DFT results

Calculations on GaIn2Te3 (P-3m1, trigonal) (biaxially strained by +2% in the (0001) plane, cell otherwise fixed) with r2SCAN yield a D(E) averaged from about 0.2 eV below to about 0.2 eV above E_F of 0.396 states/eV per atom, a ħω_p (directional average) of 4.637 eV, a Drude plasma frequency for light polarized in the basal plane of 4.588 eV, a direction-averaged ρλ of 18.72 10⁻¹⁶ Ω m², a resistivity–mean free path product in the basal plane of 18.80 10⁻¹⁶ Ω m² and a ρλ product along [001] of 18.56 10⁻¹⁶ Ω m².
With r2SCAN, we obtain for BaPdO3 (P63mc) an a-axis lattice constant of 5.720 Å, a lattice constant c of 5.327 Å, a volumetric mass density of 6.419 g/cm3, a ⟨d_NN⟩ of 2.163 Å and a minimum distance from Pd to any other atom of 2.007 Å.
With MACE-MPA-0 (machine-learned potential), we obtain for AlNbPd2 (P4/mmm, tetragonal) (at p = 6 GPa) (remark: without LO-TO splitting) a highest optical phonon frequency at Γ of 320 1/cm.
With PET-OMat-S+D3(BJ) (machine-learned potential), we obtain for AsBeNa (P4/nmm, tetragonal) a lowest Γ-point phonon frequency excluding acoustic modes (imaginary reported as negative) of 104.1 1/cm, a direction-averaged lattice contribution to the thermal conductivity at room temperature of 9.798 W/m-K, a phonon thermal conductivity perpendicular to the c-axis at room temperature of 12.46 W/m-K, a κ_L,c(300 K) of 4.472 W/m-K and an isotopically pure lattice thermal conductivity κ_pure at room temperature, averaged over x, y and z of 9.798 W/m-K.
With PBEsol, we obtain for Pb5ZnSe6 (C2/m) (remark: doubtful) an average high-frequency dielectric constant of 20.33 and a directionally averaged long-wavelength refractive index of 4.509.
With HISS, we obtain for Ti3W5 (Im-3m, cubic) a D(E) averaged from about 0.2 eV below to about 0.2 eV above E_F of 0.952 states/eV per atom.
Calculations on theta-aluminium oxide with HLE17 yield a computed bandgap energy of 5.62 eV. Measurements on it find a band gap of 7.4 eV (θ).
With r2SCAN+D3(BJ)-ATM, we obtain for Ba2O5Y2 (C2/m, monoclinic) an enthalpy of formation of -3.40 eV atom⁻¹.
Calculations on AlPdAu6 (I4/mmm) with r2SCAN yield a volumetric mass density of 16.29 g/cm3, a ⟨d_NN⟩ of 2.813 Å, an a-axis lattice constant of 4.012 Å, a lattice constant c of 16.66 Å and an average distance from the Al site to its 12 nearest neighbors of 2.814 Å.
Calculations on YRu2GeSi (Fmm2) with r2SCAN yield a D(E) averaged from about 0.4 eV below to about 0.4 eV above E_F of 0.464 states/eV per atom.
Calculations on Cs2F6Pb (P-3m1, trigonal) with LDA yield an average volume per atom of 17.9 Å³ per atom.
Calculations on HfO2 (P42/nmc) (+2% uniaxial strain along [110], other dimensions held) with PBEsol (remark: without LO-TO splitting) yield a highest optical phonon frequency at Γ of 643 1/cm. Experimentally, unstrained HfO2 (monoclinic, P21/c) has a highest zone-centre phonon of 774 cm⁻¹ (highest Raman-active mode, Raman spectroscopy).